[transition-state theory on RPBE//r2SCAN+rVV10] (101) face of α-cristobalite (SiO₂) bearing 4.9 single silanols (≡Si–OH) per square nanometre, reaction O-AlCl(OH)* + H2O → O-Al(OH)2* + HCl (co-reactant's ligand exchange; following O-H* + AlCl3 → O-AlCl2* + HCl and then O-AlCl2* + H2O → O-AlCl(OH)* + HCl; the grafted Al is bonded to one O and one OH of the surface), 1.63 nm² cell (remark: r2SCAN+rVV10 missed its lab check on barriers; a higher saddle may lie on the way): log10 of the rate constant of crossing the barrier in s⁻¹ (from the adsorbed state, 400 °C) = 5.8